Simulation summary

Sc2GaAl3N6 (P3m1) by PET-MAD-S 1.6 (machine-learned potential) => bulk modulus 234 GPa
rhombohedral Hf₂Ti₃Pt (R-3m, no. 166) by HSE06 => bulk modulus 145 GPa
hexagonal Mg₇In (P-6m2, no. 187) by PET-MAD-S 1.6 (machine-learned potential) => bulk modulus 40 GPa
tetragonal ZrNb₂Al (P4/mmm, no. 123) by HSE06 => bulk modulus 128 GPa